Simulation summary

EI fragmentation W(PF$_3$)$_4$ + e⁻ → [PF$_3$]⁺ + W(PF$_3$)$_3$ + 2e⁻ (gas phase) by r²SCAN-D4//ωB97X-D3(BJ) (remark: not checked against measurements) => thermochemical onset at 0 K 12.93 eV
gas-phase ion-pair formation e⁻ + MgH(NMe2) → MgH⁻ + NMe2⁺ (rearranged) + e⁻ by B2GP-PLYP-D3(BJ)//ωB97X-D3(BJ) (remark: not checked against measurements) => thermochemical onset at 0 K 7.95 eV
gas-phase ion-pair formation e⁻ + Pt(OH)(hfac) → Pt(hfac)⁺ + OH⁻ + e⁻, hfac: hexafluoroacetylacetonato by r²SCAN-D4//ωB97X-D3(BJ) (remark: not checked against measurements) => thermochemical onset at 0 K 9.99 eV
the gas-phase ion-pair formation e⁻ + RhCp(vtms) → Rh(vtms)⁺ (rearranged) + Cp⁻ + e⁻, vtms: vinyltrimethylsilane by r²SCAN-D4//ωB97X-D3(BJ) (remark: not checked against measurements) => thermochemical onset at 0 K 7.95 eV
gas-phase dissociative ionization e⁻ + CrO2H(NMe2) → CrO2H + NMe2⁺ (rearranged) + 2 e⁻ by CCSD(T)//ωB97X-D3(BJ) (remark: not checked against measurements; some of this molecule's thresholds have a large triples correction) => thermochemical onset at 0 K 9.54 eV
gas-phase ion-pair formation e⁻ + AsMe2(NEt2) → AsMe(NEt2)⁺ + CH3⁻ + e⁻ by CCSD(T)//ωB97X-D3(BJ) (remark: not checked against measurements) => thermochemical onset at 0 K 8.68 eV
the gas-phase ion-pair formation e⁻ + Te(tBu)Cl → Te(tBu)⁺ + Cl⁻ + e⁻ by CCSD(T)//ωB97X-D3(BJ) (remark: not checked against measurements) => thermochemical onset at 0 K 7.14 eV
the gas-phase dissociative ionization e⁻ + TeMe(OSiMe3) → Te(OSiMe3) + CH3⁺ + 2 e⁻ by ωB97M-V//ωB97X-D3(BJ) (remark: not checked against measurements) => thermochemical onset at 0 K 11.96 eV
gas-phase e⁻ + Mo(CO)5(C5H5N) → [Mo(CO)5]⁺ + C5H5N + 2 e⁻, py: pyridine by PBE0-D3(BJ)//ωB97X-D3(BJ) (remark: not checked against measurements) => thermochemical onset at 0 K 9.71 eV
gas-phase ion-pair formation e⁻ + Te(NH2)(OtBu) → Te(OtBu)⁺ + NH2⁻ + e⁻ by B2GP-PLYP-D3(BJ)//ωB97X-D3(BJ) (remark: not checked against measurements) => thermochemical onset at 0 K 9.54 eV
dissociative electron attachment to gas-phase WOCl$_4$(py) yielding Cl⁻ and WOCl$_3$(py), py: pyridine by ωB97M-V//ωB97X-D3(BJ) (remark: not checked against measurements) => thermochemical onset at 0 K -1.30 eV
gas-phase dissociative ionization e⁻ + ScCl3(NMe3) → ScCl3 + NMe3⁺ + 2 e⁻ by PBE0-D3(BJ)//ωB97X-D3(BJ) (remark: not checked against measurements) => thermochemical onset at 0 K 9.38 eV
gas-phase dissociative ionization e⁻ + P(NH2)(OtBu)2 → P(OtBu)2⁺ + NH2 + 2 e⁻ by B2GP-PLYP-D3(BJ)//ωB97X-D3(BJ) (remark: not checked against measurements) => thermochemical onset at 0 K 9.25 eV
gas-phase dissociative electron attachment e⁻ + AlCl2(dmp) → AlCl2 + dmp⁻, dmp: 3-dimethylaminopropyl by CCSD(T)//ωB97X-D3(BJ) (remark: not checked against measurements) => thermochemical onset at 0 K 4.78 eV
the gas-phase dissociative ionization e⁻ + Mg(NH2)(NHtBu) → Mg(NH2)⁺ + NHtBu + 2 e⁻ by B2GP-PLYP-D3(BJ)//ωB97X-D3(BJ) (remark: not checked against measurements) => thermochemical onset at 0 K 10.44 eV
gas-phase EI fragmentation e⁻ + SeH{N(SiMe3)2} → SeH⁺ + •N(SiMe3)2 + 2 e⁻, hmds: bis(trimethylsilyl)amido by PBE0-D3(BJ)//ωB97X-D3(BJ) (remark: not checked against measurements) => thermochemical onset at 0 K 12.29 eV
gas-phase dissociative ionization e⁻ + LaEt3 → LaEt2⁺ + C2H5 + 2 e⁻ by B2GP-PLYP-D3(BJ)//ωB97X-D3(BJ) (remark: not checked against measurements) => thermochemical onset at 0 K 7.33 eV
the gas-phase dissociative ionization e⁻ + BCl2(NC4H8) → BCl(NC4H8)⁺ + Cl + 2 e⁻, ligand: pyrrolidino by CCSD(T)//ωB97X-D3(BJ) (remark: not checked against measurements) => thermochemical onset at 0 K 11.43 eV
gas-phase dissociative ionization e⁻ + Mo(vtms)(CO)4 → Mo(vtms)(CO)3⁺ + CO + 2 e⁻, vtms: vinyltrimethylsilane by ωB97M-V//ωB97X-D3(BJ) (remark: not checked against measurements; far from the other functionals; a structure keeps a stray imaginary mode) => thermochemical onset at 0 K 8.01 eV
gas-phase ion-pair formation e⁻ + V(OH)(OEt)3 → V(OH)(OEt)2⁺ + OEt⁻ + e⁻ by PBE0-D3(BJ)//ωB97X-D3(BJ) (remark: not checked against measurements) => thermochemical onset at 0 K 8.59 eV
gas-phase ion-pair formation e⁻ + RhCp(vtms)(CO) → Rh(vtms)(CO)⁺ (rearranged) + Cp⁻ + e⁻, vtms: vinyltrimethylsilane by PBE0-D3(BJ)//ωB97X-D3(BJ) (remark: not checked against measurements) => thermochemical onset at 0 K 8.13 eV
gas-phase ion-pair formation e⁻ + CoCp(CO)(NMe3) → CoCp(CO)⁻ + NMe3⁺ + e⁻ by PBE0-D3(BJ)//ωB97X-D3(BJ) (remark: not checked against measurements; a ground state's spin is unsure) => thermochemical onset at 0 K 7.35 eV
the gas-phase dissociative electron attachment e⁻ + Si(OMe)3(acac) → Si(OMe)3⁻ + acac, acac: acetylacetonato by B2GP-PLYP-D3(BJ)//ωB97X-D3(BJ) (remark: not checked against measurements) => thermochemical onset at 0 K 3.15 eV
gas-phase ion-pair formation e⁻ + NbF4(NEtMe) → NbF4⁻ + NEtMe⁺ (rearranged) + e⁻ by B2GP-PLYP-D3(BJ)//ωB97X-D3(BJ) (remark: not checked against measurements) => thermochemical onset at 0 K 6.82 eV
gas-phase dissociative electron attachment e⁻ + SiMe2(NHtBu) → SiMe2⁻ + NHtBu by CCSD(T)//ωB97X-D3(BJ) (remark: not checked against measurements) => thermochemical onset at 0 K 2.72 eV
gas-phase dissociative electron attachment e⁻ + ScEt3 → ScEt2⁻ + C2H5 by B2GP-PLYP-D3(BJ)//ωB97X-D3(BJ) (remark: not checked against measurements) => thermochemical onset at 0 K 2.12 eV
the gas-phase dissociative ionization e⁻ + CrO2(OiPr)2 → CrO(OiPr)2⁺ + O + 2 e⁻ by PBE0-D3(BJ)//ωB97X-D3(BJ) (remark: not checked against measurements; the double hybrid and the other functionals disagree) => thermochemical onset at 0 K 12.23 eV
the gas-phase ion-pair formation e⁻ + FeI(CO)3 → Fe(CO)3⁺ + I⁻ + e⁻ by CCSD(T)//ωB97X-D3(BJ) (remark: not checked against measurements; some of this molecule's thresholds have a large triples correction; a ground state's spin is unsure) => thermochemical onset at 0 K 6.77 eV
the gas-phase dissociative electron attachment e⁻ + PdMe2(PMe3) → PdMe(PMe3) + CH3⁻ by r²SCAN-D4//ωB97X-D3(BJ) (remark: not checked against measurements) => thermochemical onset at 0 K 2.11 eV
gas-phase dissociative ionization e⁻ + CuCp(C2H4) → Cu(C2H4) + Cp⁺ + 2 e⁻ by CCSD(T)//ωB97X-D3(BJ) (remark: not checked against measurements) => thermochemical onset at 0 K 12.68 eV
gas-phase ion-pair formation e⁻ + GeCl3(OMe) → GeCl2(OMe)⁺ + Cl⁻ + e⁻ by CCSD(T)//ωB97X-D3(BJ) (remark: not checked against measurements) => thermochemical onset at 0 K 8.37 eV
gas-phase dissociative electron attachment e⁻ + SeH(NHtBu) → Se(NHtBu)⁻ + H by ωB97M-V//ωB97X-D3(BJ) (remark: not checked against measurements) => thermochemical onset at 0 K 1.35 eV